Computed values

Task: estimate the GGA-PBEsol result for 4H-Ag (P63/mmc) (-3% uniaxial strain along [0001]) (remark: doubtful: the k-mesh, or the interpolation on it, may be too coarse).
Answer: strain energy 7.360 meV/atom and axial stress under uniaxial loading (tensile positive) -3.760 GPa